Computed values

- B2 PdAl (Pm-3m), at 20 GPa: LDA density of states within about 0.2 eV of the Fermi level 0.298 states/eV per atom, mean Fermi velocity 10.13 10⁵ m/s
- ordered NiAs0.5Sb0.5 (P-6m2, No. 187), under an applied pressure of 2 GPa: GGA-PBEsol density of states within about 0.2 eV of the Fermi level 0.504 states/eV per atom, mean Fermi velocity 5.947 10⁵ m/s